Simulation summary

- Pd3Ta (#59), (100) surface plane, 11.3 Å thin film: LDA (remark: doubtful: it includes the strain energy of another functional's geometry) surface formation energy 2.18 J/m2
- LaCaS2 (#123), (110) surface plane, 17.2 Å thin film: WC electron work function 2.18 eV